Crystal & Space group & Case & Functional & Remark & Magnetic moment per atom [μ_B/atom] \\
\hline
WRe2S4Se2 & P-6m2 & - & r2SCAN+D3(BJ) & doubtful & 0.1 \\
Co4RhNi & P-6m2 & - & DFT-HSE06 & - & 1.6 \\
trigonal ZrVCrN$_3$ & P3m1 & +1.5% biaxial strain in the (0001) plane & OFR2 & doubtful & 0.2 \\
tetragonal MnScSi & P4/nmm & - & DFT-HSE06 & - & 1.0 \\
rhombohedral PNi$_2$GaO$_6$ & R3 & - & vdW-DF-cx+U & - & 0.0 \\
WNb2Cr2N5 & Imm2 & - & DFT-PBEsol & - & 0.4 \\
rhombohedral NiFe$_3$ & R$\bar{3}$m & - & PBEsol+SOC & - & 2.1 \\
monoclinic Mn$_2$BeMgTe$_4$ & Cm & +1.5% uniaxial strain along [010] & DFT-HSE06 & - & 0.0 \\
PdPtNi6 & P-6m2 & spins alternating (0001) planes & DFT-r2SCAN & - & 0.1 \\
CoNi2Cu2 & P-3m1 & - & v2-sregTM & - & 0.6 \\
trigonal Co$_4$SrBaO$_8$ & P$\bar{3}$ & +3% uniaxial strain along [0001] & LDA+U & - & 0.0 \\
Ni2ZrSnO6 & R3 & spins alternating (0001) planes & HLE17 & - & 0.0 \\